Calculated properties

| formula | case | theory | solute-to-nearest-Mo distance for the Ag solute [Å] | Bader partial charge of the Ag impurity atom [e] | volume of the Voronoi polyhedron around the Ag solute [Å³] |
|---|---|---|---|---|---|
| Ag at the Σ3 (111)[1-10] symmetric tilt grain boundary in bcc Mo | most stable site, one solute atom per 0.69 nm² | r²SCAN | 2.84 | -0.55 | 18.7 |